Computed values

| Formula | System | Theory | Remark | Result |
|---|---|---|---|---|
| amorphous ZrF4 | reaction Zr* + PMe3(g) → Zr(PMe3)* at a top Zr atom (originally bonded to 6 F), 1.39 nm² cell | rev-vdW-DF2//r2SCAN+rVV10 | not checked against measurements; one site of one small amorphous model | reaction energy of the ligand's uptake -1.28 eV |
| amorphous 10:1:1 indium-gallium-zinc oxide | Ga atom (neighbours O at 1.87, 1.88, 1.96 and 1.98 Å; H at 1.79 Å; nearest metal Zn at 3.01 Å; 1.79 Å from the defect) at an O vacancy holding one H (charge +1; as H on metal; the missing O was bonded to 1 In, 1 Ga and 1 Zn; nearest metals Ga at 1.8 Å, Zn at 2.0 Å, In at 2.2 Å, In at 3.3 Å and In at 3.7 Å) | LAK ΔSCF on r2SCAN geometries | not checked against measurements; a learned potential made the glass; the structure isn't a minimum in HSE06; without the cell's charged background, about 0.2 eV higher per unit of positive charge | Ga 2p core-level binding energy shift relative to the Ga average in the defect-free film -0.01 eV |